formula  case  method  remark  result
Ti diffusion along the coincidence interface of Cu(111) with bcc Ta(110)  14:10 coincidence cell, rotation angle 10.2°, Ta strained by 3.1% and -2.7%  RPBE  the same calculation in r2SCAN missed its lab check; an idealized interface  Ti_Cu–V_Cu pair migration barrier along [-101] 0.91 eV; Ti_Cu–V_Cu pair migration barrier along [1-21] 0.91 eV
diffusion of Ti along the fcc Cu Σ5 (210)[001] symmetric tilt GB  -  RPBE  the same calculation in r2SCAN missed its lab check; may depend on the cell's width  Ti_Cu–V_Cu pair migration barrier along [1-20] 1.37 eV